DFT results

substitutional Al on the Sn site in a freestanding puckered SnS monolayer
functional: DFT-HSE06
remark: such values missed their lab check
(+1/0) charge transition level above the VBM: 1.47 eV
(+1/0) charge transition level below the CBM: 0.77 eV
CTL (+1/0) w.r.t. vacuum: -3.74 eV
(0/-1) charge transition level above the VBM: 1.69 eV
(0/-1) charge transition level below the CBM: 0.54 eV
CTL (0/-1) w.r.t. vacuum: -3.52 eV

elemental ruthenium (Ru) (Fm-3m), relaxed (111)[11-2] shear, constant hydrostatic P = 8 GPa, stress and strain measured from the pressurized state
functional: DFT-r2SCAN
shear component of the Cauchy stress at an imposed shear strain of 1.4%: 2.26 GPa
shear component of the Cauchy stress at an imposed shear strain of 3.5%: 5.50 GPa
shear component of the Cauchy stress at an imposed shear strain of 7%: 11.1 GPa

metal-ferroelectric-metal stack of (111)-oriented Pca2_1 Hf$_{0.5}$Zr$_{0.5}$O$_2$ and Pt(111) electrodes at zero bias, 6 cation planes thick, ordered alloy, fcc Pt strained to fit the film, abrupt single-domain model, polarization counted from cubic fluorite, with 1 O added for each outermost cation at its top interface
functional: LDA on r²SCAN+rVV10 geometries
remark: not checked against measurements; an electrode reconstructed
change in mean electron barrier of both interfaces on polarization reversal (P$_{up}$ − P$_{down}$): 0.23 eV

Si on Ga's site with added H near the interface of Al2O3 on Al0.25Ga0.75N(0001), at a depth of 3.4 Å in Al$_{0.25}$Ga$_{0.75}$N, measured from interface 1 between its Ga face (0001) and Al$_2$O$_3$
functional: DFT-HSE06
remark: one site in one model; the passivant doesn't stay bonded at the defect; not checked against measurements
hydrogen binding energy relative to the interstitial 5.0 Å inside Al$_{0.25}$Ga$_{0.75}$N, with the Fermi level at the valence band maximum of Al$_{0.25}$Ga$_{0.75}$N (positive if bound): -0.04 eV
E$_b$ (positive = bound) vs. H_i at 5.0 Å depth in Al$_{0.25}$Ga$_{0.75}$N, E$_F$ = (E$_V$ + E$_C$)/2 of Al$_{0.25}$Ga$_{0.75}$N: -0.04 eV